| Crystal | Space group | System | Theory | Inversion energy by G0W0 (negative if inverted) [eV] |
|---|---|---|---|---|
| HgCdTeSe | R3m, no. 160 | start: HSE06 | G₀W₀@HSE06 with spin-orbit coupling | 0.30 |